* silyl-transfer reaction MoOF4 + Si2Cl6 → MoO(SiCl3)F3 + SiCl3F in the gas phase: ωB97X-D3(BJ) Mo–F interatomic distance for the bond that reacts in the first reactant 1.84 angstrom, MBO of the reacting Mo–F bond in reactant 1 0.90, q(Mo) (Hirshfeld, reactant 1) 1.13 e, second-reactant Si-Si bond length for the bond that reacts 2.31 angstrom, Mayer bond order (MBO) of the second reactant's reacting Si–Si bond 0.90, Hirshfeld partial charge on Si at the reaction site of the second reactant 0.24 e